First-principles data

compound & case & functional & remark & log10(R_Mo(110)/R_SiO$_2$) for uptake at 150 °C \\
\hline
clean Mo(110) compared with amorphous SiO$_2$ with an OH density of 4.1 nm⁻² & initial uptake of bis(tert-butylimido)bis(dimethylamido)molybdenum after the inhibitor acetic acid (100 Pa; a full layer wherever it stays), 10 Pa precursor partial pressure & transition-state theory on optB88-vdW//r2SCAN+rVV10 (no better than guessing on published processes) & r2SCAN+rVV10 missed its lab check on sticking probabilities; first steps on ideal surfaces, not a film's selectivity; one patch of a glass that a learned potential made; the slab has a lower form; this approach missed its lab check on selectivity; uptake on SiO2 is rough & -10.8 \\